Calculated properties

r2SCAN gives tetragonal Ga2Al2Sn (P4/mbm) an avg. Bader vol. (Ga) of 20.6 Å^3, an avg. Bader vol. (Al) of 14.6 Å^3 and an avg. Bader vol. (Sn) of 25.0 Å^3.
r2SCAN predicts that monoclinic HgCd2O2Cl2 (C2/m) has an avg. Bader vol. (Hg) of 24.8 Å^3, an avg. Bader vol. (Cd) of 15.4 Å^3, an avg. Bader vol. (O) of 14.1 Å^3 and an avg. Bader vol. (Cl) of 27.3 Å^3.
r2SCAN predicts that cubic TiFeRuRh (F-43m) has an avg. Bader vol. (Ti) of 8.9 Å^3, an avg. Bader vol. (Fe) of 10.9 Å^3, an avg. Bader vol. (Ru) of 17.9 Å^3 and an avg. Bader vol. (Rh) of 17.9 Å^3.
r2SCAN gives rhombohedral Ce2Ni5Zn2 (R-3m) an avg. Bader vol. (Ce) of 19.0 Å^3, an avg. Bader vol. (Ni) of 13.5 Å^3 and an avg. Bader vol. (Zn) of 14.2 Å^3.
r2SCAN predicts that hexagonal Sc3Cu4Si2 (P-62m) has an avg. Bader vol. (Sc) of 10.9 Å^3, an avg. Bader vol. (Cu) of 15.7 Å^3 and an avg. Bader vol. (Si) of 21.5 Å^3.
r2SCAN gives tetragonal NaGa4 (I4/mmm) an avg. Bader vol. (Na) of 9.7 Å^3 and an avg. Bader vol. (Ga) of 22.1 Å^3.
r²SCAN+rVV10 predicts that tetragonal SmAuSb2 (P4/nmm) has an avg. Bader vol. (Sm) of 19.1 Å^3, an avg. Bader vol. (Au) of 22.0 Å^3 and an avg. Bader vol. (Sb) of 28.4 Å^3.
r2SCAN predicts that Sc8GeP3Te4 (R-3m) has an avg. Bader vol. (Sc) of 11.6 Å^3, an avg. Bader vol. (Ge) of 30.9 Å^3, an avg. Bader vol. (P) of 29.3 Å^3 and an avg. Bader vol. (Te) of 36.2 Å^3.
r²SCAN+rVV10 predicts that triclinic C6H12BO4N2Br (P1) has an avg. Bader vol. (C) of 7.3 Å^3, an avg. Bader vol. (H) of 5.5 Å^3, an avg. Bader vol. (B) of 1.2 Å^3, an avg. Bader vol. (O) of 15.3 Å^3, an avg. Bader vol. (N) of 17.5 Å^3 and an avg. Bader vol. (Br) of 44.3 Å^3.
r2SCAN gives orthorhombic ScFe4Ge6 (Fmm2) an avg. Bader vol. (Sc) of 11.7 Å^3, an avg. Bader vol. (Fe) of 12.1 Å^3 and an avg. Bader vol. (Ge) of 17.3 Å^3.
r2SCAN predicts that Sr2Cu3ZnGe4 (P-4m2) has an avg. Bader vol. (Sr) of 17.9 Å^3, an avg. Bader vol. (Cu) of 16.2 Å^3, an avg. Bader vol. (Zn) of 15.8 Å^3 and an avg. Bader vol. (Ge) of 21.8 Å^3.
r²SCAN+rVV10 predicts that YCuTe2 (P2/m) has an avg. Bader vol. (Y) of 16.2 Å^3, an avg. Bader vol. (Cu) of 15.8 Å^3 and an avg. Bader vol. (Te) of 39.0 Å^3.
r2SCAN predicts that Ca4In3Ga (P4/mmm) has an avg. Bader vol. (Ca) of 15.4 Å^3, an avg. Bader vol. (In) of 40.3 Å^3 and an avg. Bader vol. (Ga) of 35.9 Å^3.
r2SCAN gives tetragonal MnPtCu2 (P4/mmm) an avg. Bader vol. (Mn) of 10.5 Å^3, an avg. Bader vol. (Pt) of 19.1 Å^3 and an avg. Bader vol. (Cu) of 11.7 Å^3.
r2SCAN predicts that Mg8In2Ga (C2/m) has an avg. Bader vol. (Mg) of 12.0 Å^3, an avg. Bader vol. (In) of 46.5 Å^3 and an avg. Bader vol. (Ga) of 50.6 Å^3.
r2SCAN gives orthorhombic BaMo2O5(SeO3)2 (Cmc2_1) an avg. Bader vol. (Ba) of 25.3 Å^3, an avg. Bader vol. (Mo) of 9.0 Å^3, an avg. Bader vol. (Se) of 16.3 Å^3 and an avg. Bader vol. (O) of 15.6 Å^3.
r2SCAN predicts that orthorhombic CaNiGe3 (Cmmm) has an avg. Bader vol. (Ca) of 13.4 Å^3, an avg. Bader vol. (Ni) of 15.2 Å^3 and an avg. Bader vol. (Ge) of 21.2 Å^3.
r2SCAN predicts that cubic TiVRuSn (F-43m) has an avg. Bader vol. (Ti) of 10.6 Å^3, an avg. Bader vol. (V) of 12.5 Å^3, an avg. Bader vol. (Ru) of 21.3 Å^3 and an avg. Bader vol. (Sn) of 19.2 Å^3.
r2SCAN predicts that orthorhombic Hf2WO4(PO4)2 (Pbcn) has an avg. Bader vol. (Hf) of 10.0 Å^3, an avg. Bader vol. (W) of 12.1 Å^3, an avg. Bader vol. (P) of 2.7 Å^3 and an avg. Bader vol. (O) of 17.7 Å^3.
r2SCAN gives tetragonal ScRuIn5 (P4/mmm) an avg. Bader vol. (Sc) of 13.2 Å^3, an avg. Bader vol. (Ru) of 21.2 Å^3 and an avg. Bader vol. (In) of 23.7 Å^3.
r²SCAN+rVV10 gives monoclinic C10H10Cu2O12 (P2_1/c) an avg. Bader vol. (Cu) of 10.6 Å^3, an avg. Bader vol. (H) of 2.7 Å^3, an avg. Bader vol. (C) of 7.6 Å^3 and an avg. Bader vol. (O) of 15.7 Å^3.
r2SCAN gives tetragonal Mn3Pd4Ga (I4/mmm) an avg. Bader vol. (Mn) of 11.4 Å^3, an avg. Bader vol. (Pd) of 17.7 Å^3 and an avg. Bader vol. (Ga) of 12.7 Å^3.
r2SCAN gives orthorhombic Y4NiCu3 (Pmm2) an avg. Bader vol. (Y) of 17.5 Å^3, an avg. Bader vol. (Ni) of 24.7 Å^3 and an avg. Bader vol. (Cu) of 24.7 Å^3.
r2SCAN gives monoclinic Ni5Si (Cm) an avg. Bader vol. (Ni) of 10.6 Å^3 and an avg. Bader vol. (Si) of 10.1 Å^3.